Simulation summary

compound & space group & method & CIELAB lightness L* & CIELAB a* & color parameter b* & CIELAB chroma C* \\
\hline
monoclinic Ba2GaAl2 & No. 12 & DFT-r2SCAN & 71 & 3 & -4 & 5 \\
tetragonal Sr2Ag4Zn3Al & No. 115 & DFT-r2SCAN & 91 & 0.00 & 4 & 4 \\
monoclinic Ag5Ga2Al2 & No. 12 & DFT-r2SCAN & 90 & -1 & 0.00 & 1 \\
orthorhombic Sr6Zn5In & No. 65 & DFT-r2SCAN & 83 & 0.00 & -1 & 1 \\